Calculated properties

[harmonic transition-state theory on RPBE//rev-vdW-DF2] conversion of adsorbed Si2H6 to 2 SiH3 adsorbates on acac/Ru(0001) at a surface ligand density of 2.5 nm⁻², 1.59 nm² cell, acac: acetylacetonate: log10 of the backward rate constant in site⁻¹ s⁻¹ at 300 °C and unit coverages = 11.5
[r2SCAN with semicore states] indium zinc oxide (amorphous, 2 In per 1 Zn), In atom (bonded to 6 O at 2.09 to 2.36 Å), pristine, quenched model 5 (remark: such values missed their lab check, which had only other elements; a learned potential made the glass): quadrupole coupling constant C_Q of ¹¹⁵In = 211 MHz
[RPBE] a Si dangling bond (backed by three Si) near the interface of HfSiO4 on Si(001), 0.5 Å into the Si from interface 2, the lower (001) face of Si against HfSiO4, total charge 0, reaction: Si• + HF → Si-F + H (remark: one path at one site in one model; not checked against measurements): reaction energy from isolated reactants to isolated products = 0.50 eV
[r2SCAN+rVV10] Pca2₁ ZrO2 with Al on 6.25% and Ta on 6.25% of the cation sites, biaxially strained (0%) (001) film, single Zr28Al2Ta2O64 SQS, coherent polarization reversal through the tetragonal structure (remark: not checked against measurements): ΔEsw (switching barrier) = 28.5 meV per formula unit, total energy change on polarization reversal with the dopant configuration frozen = 2.8 meV per formula unit, ferroelectric polarization Ps along c, half of the total reversal 2P_s = 47.1 μC cm⁻²
[ωB97X-D3(BJ)] the reactant complex of the gas-phase abstraction Mo((CH3)3CN)2(N(CH3)2)2 + OH → Mo(CH3C(CH2)(CH3)N)((CH3)3CN)(N(CH3)2)2 + H2O, doublet: length of the C–H bond that is cleaved in the reaction = 1.10 Å, bond order (Mayer) of the C–H bond broken on going from reactants to products = 0.96, O–H distance (bond formed in the reaction) = 3.59 Å, O-H MBO (bond formed on reaction) = 0.00
[PBEsol] a 3-atom Nb cluster on bare GaN(10-10), lowest form found, unreacted with the surface (remark: the same calculation in r2SCAN+rVV10 missed its lab check; the intact adatom is only metastable; rests on an intact structure that is metastable against reacting with the surface; the flat form isn't level): single-atom removal energy, referenced to an isolated adatom on the surface = 1.12 eV
[r2SCAN] Pt segregated to the coincidence interface between Mo(110) and body-centered cubic Ta(110), 0.63 nm² of interface per solute atom, supercell with 9:8 surface cells, rotation angle 19.5°, in-plane strains in Ta of 1.1% and 1.1% (remark: this method missed its lab check; an idealized interface, with no sites tried inside the Ta; an atom of the conductor has entered the other material): ΔW_sep per solute atom (Rice-Wang), solute on the Ta fracture surface, negative for embrittlement = -1.53 eV, change in the Griffith work of interfacial separation due to the solute (solute on the Ta fracture surface) = -0.39 J/m2
[r2SCAN+rVV10] one Ga atom on free-standing monolayer InSe with one Se vacancy in the upper face (remark: not checked against measurements; a lower state that displaces an atom of the sheet isn't counted): through-plane migration barrier across the sheet from the deepest site = 1.91 eV
[r2SCAN molecular dynamics] AlSb (F-43m, #216), primary knock-on aluminum atom, E_PKA = 13.1 eV, single run, coordination 4 Sb, 144-atom box, 0 K, recoil angle ≈3° to [111] and 3° to a PKA-to-neighbor bond vector, impact parameter b = 0.1 Å for Sb 2.7 Å ahead: PKA kinetic energy at t = 36.08 fs = 5.83 eV, PKA kinetic energy at t = 54.74 fs = 4.63 eV, PKA kinetic energy at t = 82.19 fs = 2.83 eV, PKA kinetic energy at t = 120.87 fs = 0.67 eV, PKA kinetic energy at t = 184.18 fs = 0.32 eV, PKA kinetic energy at t = 271.84 fs = 0.22 eV
[r2SCAN] InGaZnO4 in the R3m structure with 11.1% B occupancy of the Zn positions (dopant density 1.4×10²¹ cm⁻³), Ga and Zn ordered into separate layers, periodic C1h impurity centers in the neutral charge state, lattice vectors from r2SCAN before doping, SOC off (remark: the same calculation in HSE06 missed its lab check; another form is close in energy, and other methods may prefer it): Fermi energy referenced to the VBM = 3.076 eV, blue shift of the absorption edge = 1.340 eV, optical m* for n-type carriers = 0.476 mₑ, Drude plasma frequency = 1.99 eV
[BEEF-vdW on rev-vdW-DF2 geometries] bare Al(111), ordered monolayer of the carboxylic acid C13H26O2 (R-COOH → RCOO* + ½ H2, R = dodecyl) (remark: this kind of calculation missed its lab check): grafting density σ with minimum energy per molecule (σ = 3.63, 4.15 or 4.84) = 4.15 molecules/nm²
[HSE06] zinc-blende GeSi, P-O pair (P_Ge–O_i), an ordered alloy, charge 0, spin 1/2, about Cs symmetry, nucleus: Si with 4 Ge at 2.40 to 2.41 Å, 5.98 Å from the atom with the most spin, mean of 2 alike (remark: this charge is never the stable one; probably depends on the cell's size; sensitive to the k-mesh; the isotropic part lacks core polarization): ²⁹Si Fermi contact term = -29.1 MHz, anisotropic ²⁹Si hyperfine constant b (A∥ = a + 2b) = -1.17 MHz
[LAK ΔSCF on r2SCAN geometries] non-crystalline HfO2 confined between the (001) faces of two TiN electrodes, added Ti atom (bonded to 5 O at 1.88 to 2.17 Å and 1 N at 2.05 Å; 2.1 Å into the amorphous HfO2 from the electrode's outer plane) at Ti on Hf's site (2.1 Å into the amorphous HfO2 from the electrode's outer plane) in a stack (remark: atoms' shifts narrowly missed their lab check; one small model of the interface; the stack has a lower, rebuilt form; a final state screened by an electron from the metal, up to 1 eV under the poorly screened one): Fermi-level-referenced Ti 2p3/2 binding energy (calibrated with one measured line) = 455.76 eV, Ti 2p core-level shift (CLS) referenced to the mean binding energy within the electrode in the absence of the defect = 0.71 eV
[HSE06 on r2SCAN geometries] Ga2O3 in the amorphous phase, Ga atom (with a share of the trapped electrons; neighbours O at 1.85, 1.89 and 1.92 Å; nearest metal Ga at 2.41 Å; 5.18 Å from the defect) at interstitial H (charge -1; as a hydroxyl; nearest metals Ga at 2.4 Å, Ga at 2.6 Å, Ga at 2.8 Å, Ga at 2.8 Å and Ga at 2.9 Å) (remark: such values missed their lab check; a learned potential made the glass; metals trap two of the electrons): ⁷¹Ga NMR quadrupolar coupling parameter C_Q = -22.7 MHz, electric field gradient asymmetry parameter = 0.78
[PBEsol] Mo(110) with no preadsorbed species, band of the rock of CH3 bonded to Al (mixed with the rock of CH3 bonded to Al and Mo; the higher in wavenumber of 2 such; one mode per cell) at the reacting site after the step AlMe3 → AlMe2* + Me*, 1.1 nm² surface cell (remark: such values missed their lab check in r2SCAN+rVV10; the product may have lower forms): harmonic vibrational wavenumber ν̃ = 668 cm⁻¹
[r2SCAN] indium zinc oxide (amorphous, 5 In per 1 Zn), O atom (bonded to 3 In; to 4 In without the defect; 2.84 Å from the defect) at an O vacancy holding one H (charge +1; as H on metal; the missing O was bonded to 2 In and 1 Zn; nearest metals Zn at 1.9 Å, In at 2.2 Å, In at 2.6 Å, Zn at 2.7 Å and In at 3.3 Å) (remark: such values missed their lab check; a learned potential made the glass; includes a lasting rearrangement of the glass): electric quadrupole coupling constant C_Q of the O-17 nucleus = 3.31 MHz, electric field gradient asymmetry parameter = 0.58
[transition-state theory on PBEsol with r2SCAN+rVV10's prefactor] single nickel atom on the (110) face of copper (remark: the same calculation in r2SCAN+rVV10 missed its lab check on barriers): k_hop per path along the easiest direction (T = 25 °C) = 1.3e+06 s⁻¹, k_hop per path along the easiest direction (T = 100 °C) = 2.4e+07 s⁻¹, k_hop per path along the easiest direction (T = 250 °C) = 6.7e+08 s⁻¹, k_hop per path along the easiest direction (T = 400 °C) = 4.3e+09 s⁻¹
[r2SCAN] amorphous In-Ga-Zn oxide (In:Ga:Zn = 1:1:4), O atom (bonded to 2 Ga and 1 Zn; 2.69 Å from the defect) at an O vacancy (charge 0; the missing O was bonded to 2 Ga and 2 Zn; nearest metals Ga at 1.5 Å, Ga at 1.6 Å, Zn at 2.5 Å, Zn at 2.8 Å and Zn at 3.3 Å) (remark: such values missed their lab check; a learned potential made the glass; includes a lasting rearrangement of the glass): electric quadrupole coupling constant C_Q of the O-17 nucleus = 5.80 MHz, electric field gradient asymmetry parameter = 0.16
[optB86b-vdW] heterobilayer with SnSe2 on top of polar CuBiP2Se6, √3×√3/1×1 supercell, twist angle 30°, polar layer strained to match, its polarization pointing away from SnSe2, which is on its Cu-free side (remark: not checked against measurements): vacuum-to-vacuum electrostatic potential step (top minus bottom) = -0.468 V
[LAK on r2SCAN geometries] gallium zinc oxide (amorphous, 1 Ga per 5 Zn), 60 Zn atoms, pristine, quenched model 4 (remark: such values missed their lab check; a learned potential made the glass): site-averaged absolute value of C_Q for ⁶⁷Zn (all Zn sites) = 23.2 MHz, mean absolute ⁶⁷Zn C_Q of the 4 ZnO3 sites = 54.1 MHz, mean absolute ⁶⁷Zn C_Q of the 53 ZnO4 sites = 20.8 MHz, mean absolute ⁶⁷Zn C_Q of the 3 ZnO5 sites = 24.2 MHz
[ωB97M-V/SMD//B3LYP-D4] NH4⁺-assisted Ge–Si cleavage by aqueous HF2⁻ in the GeH(SiH3)2-SiH3 model of SiGe, adduct-free direct pathway, 1 M etchant as a preformed complex, 3 added explicit waters (remark: this method missed its lab check; the change with temperature is unreliable; ωB97M-V's barriers for Ge and SiGe are far above those from measured etch rates): Δ‡G at 80 °C (greatest increase from the reactants or any preceding local minimum) = 183.8 kJ/mol, per-bond log10 TST rate (rate in s⁻¹) for 1 M preassociated etchant at T = 80 °C = -14.3
[ωB97M-V/SMD//B3LYP-D4] TS2 for the aqueous H2O2 oxidation of the Si-Si bond in the Si(SiH3)F2-SiH3 silicon cluster, 1 further explicit water, etchant at 1 mol/L, multistep oxidation; at this point: H transfer: Wiberg bond order between the central Si and the leaving Si = 0.92, central Si atomic charge (IAO) = 1.14 e, intrinsic atomic orbital (IAO) charge of the departing silicon = 0.31 e
[r2SCAN] cubic BN (F-43m) containing 1.3×10²¹ cm⁻³ substitutional S on N sites (1.56% site fraction), periodic dopants in charge state q = 0, undoped lattice parameters from r2SCAN, w/o SOC (remark: not checked against measurements): ratio of free-electron concentration to dopant concentration = 1
[DD-r2SCAN] A-La2O3, C replacing La (CLa), N↑ − N↓ equivalent to 2 μB at q = +3 and 1 μB at q = +2 (remark: the same atoms are lower as another defect): configuration coordinate displacement ΔQ for the +3/+2 transition = 3.67 amu^½ Å, maximum atomic displacement between charge states +3 and +2 = 0.26 Å